First-principles data

ωB97M-V/SMD//B3LYP-D4 gives the second transition state in the aqueous cleavage of the Si-O bond of Si(OH)3-OH by water (no further explicit waters, etchant at 1 mol/L, associative path; at this point: Si-O breaks and H transfer) a Si-O Wiberg bond order (bond to the leaving group) of 0.42, an intrinsic atomic orbital charge on the central Si of 1.91 e and an intrinsic atomic orbital charge on the leaving O of -0.86 e.

rev-vdW-DF2 gives the band of the Hf-F stretch of F bonded to Hf and Mo (mixed with the symmetric Mo-F stretch of F bonded to Hf and Mo; the highest in wavenumber of 3 such; one mode per cell) at the reacting site after the step MoF6 → MoF5* + F* on bare m-HfO2(-111) (cell area 1.3 nm²) (remark: such values missed their lab check in r2SCAN+rVV10; other bonds also changed, which the equation doesn't show; the product may have lower forms) a harmonic wavenumber of 498 cm-1.

r2SCAN meta-GGA predicts that the 12 Zn atoms in a-GaZnO (Ga:Zn = 5:1) (undefected host, quenched structure no. 6) (remark: not checked against measurements; a learned potential made the glass) has a mean initial-state Zn 1s binding-energy shift (of the 6 bonded to 4 O, relative to the mean of all) of 0.08 eV and a mean initial-state Zn 1s binding-energy shift (of the 4 bonded to 5 O, relative to the mean of all) of -0.06 eV.

rev-vdW-DF2 gives the dissociation of adsorbed SiH3N(CH3)2 into adsorbed SiH2N(CH3)2 and H on the Co/Si-terminated CoSi2(110) surface (remark: not checked against measurements; an adsorbed state has a lower form, perhaps behind a barrier) a reaction energy (each species adsorbed separately) of -0.78 eV.

r2SCAN+rVV10 with PBEsol's Born charges and ε∞ gives BaTiO3 (perovskite, 8 f.u. cell, 4 Sr in place of Ba, 4 Zr in place of Ti) (one stress-free quasi-random supercell, space group: P1, pseudocubic axes: a ≤ b ≤ c, single domain, temperature: 0 K, strain: fixed) (remark: this method missed its lab check; the cell is polar, so this may be a frozen ferroelectric's response) a lowest principal static permittivity of 55.9, a middle principal static permittivity of 58.5 and a highest principal static permittivity of 68.2.

r2SCAN-D4//ωB97X-D3(BJ) predicts that the product complex of the gas-phase ligand exchange Rh(acac)(cod) + AlI3 → Rh(cod)I + Al(acac)I2 (singlet; acac: acetylacetonate, cod: 1,5-cyclooctadiene) (remark: not checked against measurements) has an enthalpy at 298 K relative to the separated reactants of -213.4 kJ/mol.

PBEsol on rescaled r2SCAN geometries predicts that cleavage on the (10-11) plane of VSi2 in P6222 (C40 structure, a corrugated cut whose sides interlock by 0.03 Å, with Si outermost on both sides) (remark: not checked against measurements; may be of another magnetic state; this cut was chosen for its relaxed work, and a flat one may break fewer bonds) has a rigid work of separation (both faces together, unrelaxed) of 5.33 J/m² and a peak traction (in rigid separation, estimated at r2SCAN's peak opening) of 36.2 GPa.

r2SCAN molecular dynamics gives the recoil ejection of O from the surface of O/Ru(10-10) at a coverage of 6.5 atoms/nm² (outermost O atom with 3 O-Ru bonds to the surface, 6.101 eV recoil along the outward surface normal, 0.92 nm² cell, 0 K, single trajectory) a magnetic moment within the O's atomic spheres (at 6.56 fs) of 0.00 μB, a magnetic moment within the O's atomic spheres (at 14.88 fs) of 0.92 μB, a magnetic moment within the O's atomic spheres (at 25.95 fs) of 1.18 μB, a magnetic moment within the O's atomic spheres (at 39.97 fs) of 1.33 μB and a magnetic moment within the O's atomic spheres (at 62.83 fs) of 1.43 μB.

r2SCAN+rVV10//rev-vdW-DF2 predicts that SiH3 adsorbed on Si-terminated MnP-type RhSi(011) (axes b < a < c) precovered with 4.4 PF3 per nm² (surface cell area 1.58 nm²) (remark: the same calculation in rev-vdW-DF2 missed its lab check on clean surfaces; an adsorbed state may be short-lived) has a change in adsorption energy from the clean surface (positive if weaker) of 0.65 eV.

r2SCAN on r2SCAN+rVV10 geometries predicts that a surface O atom (bonded to 3 Al, and to Al of the adsorbate; 0.1 Å below the adsorbate-free surface's top heavy atom; one of 3 alike) beside intact adsorbed Al(NMe2)3 on pristine (0001) facet of α-phase Al2O3 (coverage = 0.73/nm2) (remark: partly dissociated, with a bond stretched by over 18%) has a Bader charge of O (ground state) of -1.68 e and a Bader charge of O (with the core hole, counting its charge) of -0.97 e.

r2SCAN+rVV10 gives the ligand transfer F* + SiCl3(CH3) → Cl* + SiFCl2(CH3), which hands Cl to a top Sc atom (originally bonded to 5 F) on five-coordinate site of ScF3(100) (1.62 nm² surface cell) (remark: this method missed its lab check on barriers; a more strongly bound state lies off this path; the barrier may be largely the molecule's release from another site) an overall barrier (largest rise from any state to a later one, desorption included) of 0.53 eV.

LDA on r2SCAN+rVV10 geometries predicts that a wurtzite Al0.67Sc0.33N(0001) film sandwiched between two Pt(111) electrodes under short-circuit boundary conditions (8 cation planes thick, ordered alloy with zigzag chains of the rarer cation, fcc Pt strained to fit the film, abrupt single-domain model, polarized from bottom to top, with one N vacancy in the layer of cation plane 3 from the bottom, one per 55 Å², neutral cell) (remark: not checked against measurements) has a vacancy formation energy (relative to N2 at 0 K, uncorrected) of 3.93 eV.

optB88-vdW//rev-vdW-DF2 predicts that the elementary step Al(CH3)2Cl* → Al(CH3)Cl* + CH3* on NiAl(110) (Al/Ni termination) precovered with 7.5 CH3 per nm² (surface cell area 0.94 nm²) (remark: the same calculation in rev-vdW-DF2 missed its lab check on clean surfaces' barriers; an adsorbed state may be short-lived; the layer has a lower arrangement that the search missed; the barrier may be far too high, as the path may not begin at the reactant's lowest pose; the saddle has no imaginary mode on a rigid slab; the layer rearranges into a higher form than its reference, and a lower one may exist) has an activation barrier from the adsorbed reactant of 1.26 eV.

HSE06 hybrid DFT predicts that an interstitial N atom in bixbyite indium(III) oxide in Ia-3 (net magnetization 2 μB (q = +1), 1 μB (q = 0)) (remark: the host also self-traps holes; such values missed their lab check) has an emission width at 0 K (hole capture at charge 0) of 0.49 eV.

r2SCAN meta-GGA gives a Si dangling bond (backed by two Si and one O) with added F near the interface of HfO2/SiO2 on Si(001) (model 2) (0.6 Å deep in Si, interface 1, top SiO2/Si(001) interface) (remark: one site in one model; the site was built around H, so may be tight; a lower structure may be missing; not checked against measurements) a binding energy (positive if bound) relative to a free F atom (charge 0 before and after) of 6.35 eV, a binding energy (positive if bound) relative to a free F atom (Fermi level at the VBM of Si) of 6.35 eV, a binding energy (positive if bound) relative to a free F atom (Fermi level at mid-gap of Si) of 6.35 eV and a binding energy (positive if bound) relative to a free F atom (Fermi level at the CBM of Si) of 6.35 eV.

HISS predicts that a Fe atom occupying a Ga lattice site in zinc-blende gallium arsenide in F-43m (net magnetization 5 μB (q = 0), 4 μB (q = -1)) (remark: this method missed its lab check) has a transition level above valence band (0/-1) of 0.16 eV and a transition level below conduction band (0/-1) of 1.56 eV. When GaAs (F-43m) is measured, the defect level above the valence band is 0.52 eV (for Fe, acceptor, deep) and the defect level below the conduction band is 0.85 eV (for Fe, 218 K, acceptor, substitutional, DLOS).

rev-vdW-DF2//r2SCAN+rVV10 gives the reaction Ga* + F* + H2(g) → GaH* + HF(g) at a top Ga atom (originally bonded to 5 F) on five-coordinate site of GaF3(01-12) (2.01 nm² surface cell) (remark: not checked against measurements; a state may be metastable) a reaction energy of the ligand's uptake of 1.10 eV.

TASK gives an interstitial H atom near the interface of In0.5Ga0.5P strained in-plane to GaAs(001) (interface 1, 4.2 Å into the GaAs, charge-dependent bonding: 1 As + 1 Ga (q = +1), 1 Ga (q = -1)) (remark: one site in one model; a metastable level in HSE06; the same calculation in HSE06 missed its lab check) a transition level above valence band of GaAs (+1/0) of 1.19 eV.

HISS predicts that amorphous gallium zinc oxide (2:1 Ga:Zn) with one O replaced by F (at an O site with original bond lengths of 1.82 and 1.95 Å (Ga–O) and 1.98 Å (Zn–O)) (remark: a learned potential made the glass; not checked against measurements; one site in one model; includes a lasting rearrangement of the glass) has a transition level below conduction band (+1/-1) of 0.16 eV.

r2SCAN on r2SCAN+rVV10 geometries gives γ-InSe (R3m) with P on 3.12% of the Se sites (5.3×10²⁰ cm⁻³) (bulk layered crystal, periodic array of neutral dopants, site beside 3 In (in its layer's lower half, along z), at the undoped r2SCAN+rVV10 lattice, site symmetry 3m, no spin-orbit coupling) (remark: not checked against measurements; another form is close in energy, and other methods may prefer it) a Fermi level below the valence band edge (undoped host with as many holes in rigid bands) of 0.312 eV and a density of states at the Fermi level (undoped host with as many holes in rigid bands) of 2.9e+21 per eV per cm³.

ωB97M-V/SMD//B3LYP-D4 predicts that aqueous-phase HF attack cleaving the W–N linkage of the WO2(OH)-NHWO2OH cluster representing an oxidized tungsten nitride surface (3 added explicit waters, c(etchant) = 1 mol/L, via initial addition of the new group to the metal) (remark: this method missed its lab check; in ωB97M-V/SMD it lies below a neighboring minimum, so is no barrier from that side; includes the metal's uptake of water; the metal may hold too few waters; forms with a further bridge, which can be much lower, were left out) has a Gibbs energy of the second transition state relative to the separated reactants (W-N breaks and H transfer, 25 °C) of -30.9 kJ/mol.

r2SCAN molecular dynamics gives the recoil ejection of H from the surface of amorphous Si2N2O with 1.7 NH2, 3.4 OH and 3.4 NH per nm² (kick along the outward normal to the H atom, which has 1 H-N bond to the surface and is outermost, 1.18 nm² cell at 0 K) (remark: not checked against measurements; a learned potential made the glass) an outward kinetic energy left to the H once it has escaped (estimated after a recoil of 5.65 eV) of 0.21 eV and an outward kinetic energy left to the H once it has escaped (estimated after a recoil of 7.37 eV) of 2.04 eV.

HSE06 on r2SCAN geometries gives an O atom (bonded to 3 In; 2.83 Å from the defect) at interstitial H (charge -1; as a hydroxyl; nearest metals Ga at 2.3 Å, In at 2.7 Å, In at 2.8 Å, In at 2.9 Å and In at 3.1 Å) in amorphous In-Ga oxide (In:Ga = 3:1) (remark: such values missed their lab check; a learned potential made the glass; metals trap two of the electrons, and in HSE06 such forms are almost never as stable as charge +1; includes a lasting rearrangement of the glass) a quadrupole coupling C_Q of ¹⁷O of 5.89 MHz.

r2SCAN with semicore states predicts that an O atom (bonded to 3 Ga at 1.82 to 2.00 Å) (the lower in coupling of 2 such) in amorphous form of Ga2O3 (undefected host, quenched structure no. 7) (remark: such values missed their lab check; a learned potential made the glass) has a quadrupole coupling C_Q of ¹⁷O of 5.91 MHz.

rev-vdW-DF2 gives F-for-S substitution in suspended single-layer SnS with puckered (phosphorene-like) structure (remark: a carrier spreads over the cell; one charge is never the lowest in HSE06 (negative U); its spin or shape changed in this method; such values missed their lab check) a transition level above valence band (+1/0) of 1.19 eV, a transition level below conduction band (+1/0) of 0.32 eV, a transition level relative to the vacuum level (+1/0) of -3.61 eV, a transition level above valence band (0/-1) of 1.33 eV, a transition level below conduction band (0/-1) of 0.18 eV and a transition level relative to the vacuum level (0/-1) of -3.46 eV.

transition-state theory on r2SCAN+rVV10 gives a single Hf adatom on W(100) (remark: this method missed its lab check on barriers; the slab's magnetism may be an artefact) a rate per path of hopping in the easiest direction (25 °C) of 3.9e-10 s⁻¹, a rate per path of hopping in the easiest direction (100 °C) of 9.1e-06 s⁻¹, a rate per path of hopping in the easiest direction (250 °C) of 0.88 s⁻¹ and a rate per path of hopping in the easiest direction (400 °C) of 510 s⁻¹.

r2SCAN meta-GGA gives a Rh atom occupying a Zn lattice site in Zn4SeS3 in P-43m (chemically ordered alloy) (remark: this charge state isn't settled) a Bader charge of the Rh atom (defect charge +1) of 0.57 e.

r2SCAN on HSE06 geometries predicts that an Ag atom occupying a Ge lattice site in rutile germania in P4_2/mnm (charge -1, spin 1, about D2h symmetry, nucleus: O with 2 Ge at 1.82 Å and 1 Ag at 2.04 Å, 2.04 Å from the atom with the most spin, mean of 2 alike) has a quadrupole coupling eQVzz/h of ¹⁷O of 8.06 MHz and a net spin on the atom (in its Voronoi cell) of 0.135 electrons.

rev-vdW-DF2 predicts that CH3I adsorbed on Ni/Si-terminated NiSi(010) (axes b < a < c) has a zero-point energy change on adsorption of 0.01 eV, a net Bader charge on the adsorbate of 0.08 e, a work function change on adsorption (one adsorbate per 1.16 nm²) of -0.67 eV and a highest harmonic wavenumber of the adsorbate of 3106 cm-1.

r2SCAN meta-GGA gives an O atom (neighbours Ga at 1.87 Å (which has 4 O), In at 2.00 Å (4 O), In at 2.25 Å (5 O); 2.16 Å from the defect) at an O vacancy (charge +2; the missing O was bonded to 3 In and 1 Ga; nearest metals In at 2.3 Å, Ga at 2.4 Å, In at 2.6 Å, In at 2.8 Å and In at 3.8 Å) in amorphous In-Ga oxide (In:Ga = 1:1) (remark: not checked against measurements; a learned potential made the glass; without the cell's charged background, about 0.2 eV higher per unit of positive charge; with the core hole its sign may differ) an initial-state O 1s binding-energy shift (relative to its element's mean in the defect-free film) of 0.70 eV and an initial-state O 1s binding-energy shift (relative to the same atom without the defect) of 0.83 eV.

B2GP-PLYP-D3(BJ)//ωB97X-D3(BJ) predicts that the gas-phase dissociative ionization e⁻ + VPhCl3 → VCl3 + Ph⁺ + 2 e⁻ (remark: not checked against measurements) has a thermochemical threshold energy at 0 K of 10.73 eV.

HSE06 band edges on the r2SCAN+rVV10 line-up gives a shorted capacitor of tetragonal (P4mm) BaTiO3 (001) between Fe(001) electrodes (16 cation planes thick, ending in TiO2 below and BaO above, bcc Fe strained to fit the film, abrupt single-domain model, polarized away from the top interface) (remark: this method missed its lab check; carriers spilled into the film in r2SCAN+rVV10, so barriers and fields reflect a pinned band edge, not the interface) an electron barrier (interface that the polarization points away from) of 0.25 eV, an electron barrier (interface that the polarization points toward) of 0.27 eV, a hole barrier (interface that the polarization points away from) of 3.08 eV and a hole barrier (interface that the polarization points toward) of 3.06 eV.